Computed values

Within LAK, Sc2ZrN3 (Immm) (-0.5% uniaxial deformation along [010]) is found to have a near-Fermi-level density of states (DOS, window half-width ≈ 0.2 eV) of 0.185 states/eV per atom.
Within PBEsol, Ru2CuAl3 (Cmmm) (at 7.5 GPa) is found to have a near-Fermi-level density of states (DOS, window half-width ≈ 0.2 eV) of 0.302 states/eV per atom.